We ran r2SCAN+rVV10 on one CO2 molecule in ordinary-density a-SiO<sub>2</sub> constructed with a bond-switching algorithm (diffusion bottleneck of a single cell, in an Si7O7 ring, centered 2.04 Å from the closest atom of the guest-free glass, closest contact d(C–O) = 2.38 Å) (remark: the glass is a bond-switching model) and found that its length of the jump through the saddle point is 7.2 angstrom, its max. net displacement of a matrix atom in the diffusion jump is 0.1 angstrom, its diffusion barrier of that individual hop from its less stable site, with coarser settings is 1.22 eV and its diffusion barrier of that individual hop from its more stable site, with coarser settings is 1.30 eV.
When one HCl molecule in amorphous Si<sub>36</sub>F<sub>8</sub>O<sub>68</sub> representing fluorosilicate glass (SiOF) with 7 at.% F (diffusion bottleneck of a single cell, in an Si7O7 ring, centered 2.02 Å from the closest atom of the guest-free glass, closest contact d(H–O) = 1.80 Å) is calculated with r2SCAN+rVV10 (remark: the glass is a bond-switching model), the length of the jump through the saddle point is 5.2 angstrom, the max. net displacement of a matrix atom in the diffusion jump is 0.4 angstrom, the diffusion barrier of that individual hop from its less stable site, with coarser settings is 0.40 eV and the diffusion barrier of that individual hop from its more stable site, with coarser settings is 1.26 eV.
When one Ar atom in a-GeS<sub>2</sub> (diffusion bottleneck of a single cell, in an Ge9S9 ring, centered 2.43 Å from the closest atom of the guest-free glass, closest contact d(Ar–S) = 3.12 Å) is calculated with r2SCAN+rVV10 (remark: a learned potential made the glass; the top is approximate, as no saddle converged), the length of the jump through the saddle point is 5.0 angstrom, the max. net displacement of a matrix atom in the diffusion jump is 0.5 angstrom, the diffusion barrier of that individual hop from its less stable site, with coarser settings is 0.12 eV and the diffusion barrier of that individual hop from its more stable site, with coarser settings is 0.58 eV.
When one HCl molecule in porous low-k organosilicate glass (SiCOH) with two methyl groups per three Si atoms (simulated as Si<sub>27</sub>C<sub>18</sub>O<sub>45</sub>H<sub>54</sub>) (single-cell bottleneck, center-to-nearest-atom distance 2.37 Å in the pristine glass, closest gas–glass approach 2.27 Å between H and H) is calculated with r2SCAN+rVV10 (remark: the glass is a bond-switching model; a lower path may be missing), the length of the jump through the saddle point is 2.4 angstrom, the max. net displacement of a matrix atom in the diffusion jump is 0.6 angstrom, the diffusion barrier of that individual hop from its less stable site, with coarser settings is 0.10 eV and the diffusion barrier of that individual hop from its more stable site, with coarser settings is 0.13 eV.
When one CO molecule in organosilicate glass (SiCOH) with CH2 as a quarter of its bridges (modelled as Si32C16O48H32) (at one cell's bottleneck, in a ring of 7 Si, 1 C and 6 O atoms, centred 2.02 Å from the nearest atom of the undisturbed glass, closest contact O to H 2.13 Å) is calculated with r2SCAN+rVV10 (remark: the glass is a bond-switching model), the length of the jump through the saddle point is 5.2 angstrom, the max. net displacement of a matrix atom in the diffusion jump is 1.4 angstrom, the diffusion barrier of that individual hop from its less stable site, with coarser settings is 0.89 eV and the diffusion barrier of that individual hop from its more stable site, with coarser settings is 1.29 eV.
When one Kr atom in a-SiCN:H with 39 at.% H (modeled as Si<sub>36</sub>N<sub>22</sub>C<sub>28</sub>H<sub>54</sub>) (one cell's bottleneck, ring composition 13 Si, 10 C, 3 N, center 1.66 Å from the nearest unperturbed host atom, shortest guest–host distance 2.51 Å (Kr–H)) is calculated with r2SCAN+rVV10 (remark: the glass is a bond-switching model), the length of the jump through the saddle point is 5.7 angstrom, the max. net displacement of a matrix atom in the diffusion jump is 0.2 angstrom, the diffusion barrier of that individual hop from its less stable site, with coarser settings is 1.03 eV and the diffusion barrier of that individual hop from its more stable site, with coarser settings is 1.19 eV.
When one NO molecule in H-free amorphous silicon oxycarbide with 9 at.% C (Si<sub>42</sub>C<sub>10</sub>O<sub>64</sub> model) (at the migration bottleneck of one glass model, inside a ring with 10 Si, 1 C and 9 O members, centred 2.35 Å from the nearest atom before gas insertion, tightest contact 2.46 Å from guest N to host O) is calculated with r2SCAN+rVV10 (remark: the glass is a bond-switching model; the search can miss sites where the gas takes an electron or reacts), the length of the jump through the saddle point is 5.2 angstrom, the max. net displacement of a matrix atom in the diffusion jump is 0.1 angstrom, the diffusion barrier of that individual hop from its less stable site, with coarser settings is 0.57 eV and the diffusion barrier of that individual hop from its more stable site, with coarser settings is 0.63 eV.
We ran r2SCAN+rVV10 on one He atom in hydrogenated amorphous silicon carbonitride (SiCN:H) with 21% H (modelled as Si46N32C26H28) (at one cell's bottleneck, in a ring of 10 Si, 6 C and 4 N atoms, centred 1.73 Å from the nearest atom of the undisturbed glass, closest contact He to H 1.93 Å) (remark: the glass is a bond-switching model) and found that its length of the jump through the saddle point is 4.9 angstrom, its max. net displacement of a matrix atom in the diffusion jump is 0.0 angstrom, its diffusion barrier of that individual hop from its less stable site, with coarser settings is 0.20 eV and its diffusion barrier of that individual hop from its more stable site, with coarser settings is 0.21 eV.
We ran r2SCAN+rVV10 on one Ar atom in BPSG with an atomic ratio B:P:Si = 3:2:14 (modeled as Si<sub>28</sub>B<sub>6</sub>P<sub>4</sub>O<sub>75</sub>) (at one cell's bottleneck, in a ring of 5 Si, 1 B, 1 P and 7 O atoms, centred 2.24 Å from the nearest atom of the undisturbed glass, closest contact Ar to B 2.65 Å) (remark: the glass is a bond-switching model) and found that its length of the jump through the saddle point is 7.9 angstrom, its max. net displacement of a matrix atom in the diffusion jump is 0.1 angstrom, its diffusion barrier of that individual hop from its less stable site, with coarser settings is 1.06 eV and its diffusion barrier of that individual hop from its more stable site, with coarser settings is 1.08 eV.
When one N2 molecule in amorphous sp²-bonded BN (at one cell's bottleneck, in a ring of 9 B and 9 N atoms, centred 2.13 Å from the nearest atom of the undisturbed glass, closest contact N to N 2.48 Å) is calculated with r2SCAN+rVV10 (remark: the glass is a bond-switching model; for the intact gas, which may also react with the glass), the length of the jump through the saddle point is 6.0 angstrom, the max. net displacement of a matrix atom in the diffusion jump is 0.3 angstrom, the diffusion barrier of that individual hop from its less stable site, with coarser settings is 0.82 eV and the diffusion barrier of that individual hop from its more stable site, with coarser settings is 1.18 eV.
We ran r2SCAN+rVV10 on one N2 molecule in non-crystalline SiO<sub>2</sub> with 1 mol of OH per 6 mol of Si (simulation cell Si<sub>36</sub>O<sub>75</sub>H<sub>6</sub>) (diffusion bottleneck of a single cell, in an Si10O10 ring, centered 2.31 Å from the closest atom of the guest-free glass, closest contact d(N–O) = 2.62 Å) (remark: the glass is a bond-switching model; the top is approximate, as no saddle converged) and found that its length of the jump through the saddle point is 3.9 angstrom, its max. net displacement of a matrix atom in the diffusion jump is 0.7 angstrom, its diffusion barrier of that individual hop from its less stable site, with coarser settings is 0.21 eV and its diffusion barrier of that individual hop from its more stable site, with coarser settings is 0.26 eV.
We ran r2SCAN+rVV10 on one Kr atom in P-doped amorphous SiO2 (PSG) with eight Si atoms for every P atom (simulation cell Si<sub>32</sub>P<sub>4</sub>O<sub>74</sub>) (at the migration bottleneck of one glass model, inside a ring with 11 Si, 1 P and 12 O members, centred 2.07 Å from the nearest atom before gas insertion, tightest contact 2.65 Å from guest Kr to host O) (remark: the glass is a bond-switching model) and found that its length of the jump through the saddle point is 8.6 angstrom, its max. net displacement of a matrix atom in the diffusion jump is 0.1 angstrom, its diffusion barrier of that individual hop from its less stable site, with coarser settings is 1.63 eV and its diffusion barrier of that individual hop from its more stable site, with coarser settings is 1.75 eV.